Simulation summary

InGaZnO4 (amorphous, surface OH: 6.9 nm⁻²), band of the Ga-O stretch of OH bonded to Ga (the higher in wavenumber of 2 such; one mode per cell) at the reacting site before the step O-H* + HfCl4 → O-HfCl3* + HCl, lateral cell size 1.2 nm²; DFT-PBEsol (remark: not checked against measurements; one small patch, and a learned potential made the glass); IR band intensity per simulation cell (electric field along the surface normal) 21 km/mol
β-Si3N4(0001) surface terminated with 6.0 NH2 and 6.0 NH per nm², band of the C-C stretch of CH bonded to two C and Ru (mixed with the bend of CH bonded to two C and Ru; 2 modes per cell) at the reacting site after the step N-H* + Ru(EtCp)(dmpd) → N-Ru(EtCp)* + Hdmpd (dmpd = 2,4-dimethylpentadienyl), lateral cell size 1.5 nm²; DFT-PBEsol (remark: not checked against measurements; the product may have lower forms); IR band intensity per simulation cell (electric field along the surface normal) 1.0 km/mol
otherwise H-covered Si(111), band of the antisymmetric deformation of BH3 bonded to Si (the higher in wavenumber of 2 such; one mode per cell) at the reacting site after the step B2H6(g) → BH3* + BH3(g) (at two neighbouring top atoms (bare Si and bare Si)), 1.2 nm² cell; r2SCAN+rVV10 (remark: not checked against measurements; the product may have lower forms); IR band intensity per simulation cell (electric field along the surface normal) 0.0 km/mol
Q³ α-cristobalite SiO2(101) surface (4.9 SiOH nm⁻²), band of the umbrella of CH3 bonded to C (3 modes per cell) at the reacting site after the step O-HfCl3* + tBuOH → O-HfCl2(OtBu)* + HCl (earlier: HfCl4 binds at O-H and loses Cl as HCl), lateral cell size 1.6 nm²; rev-vdW-DF2 (remark: not checked against measurements; the product may have lower forms); IR band intensity per simulation cell (electric field along the surface normal) 13 km/mol